With r²SCAN, we obtain for Pb3ZrTi2O9 (Cmmm) (at 3 GPa) a V/N of 12.8 Å³ per atom. With CHGNet 0.3.0 (machine-learned potential), we obtain for Ti$_{2}$WTaN$_{4}$ (P3m1) (+2.4% strain applied along the [0001] axis) a V/N of 10.3 Å³ per atom. With rigid-ion Morse (force field), we obtain for Zn$_{4}$MgO$_{5}$ (C2/m) (+2.25% strain applied along the [001] axis) a V/N of 9.3 Å³ per atom. With PBE, we obtain for Mo$_{2}$W$_{3}$ (Fmmm) a V/N of 16.1 Å³ per atom.